{"compound": "LuTaTc2", "space_group": "No. 123", "method": "r²SCAN", "energy of formation [eV per atom]": -0.26}
{"compound": "La3Ag3Sb4", "space_group": "No. 220", "method": "r²SCAN+rVV10", "energy of formation [eV per atom]": -0.91}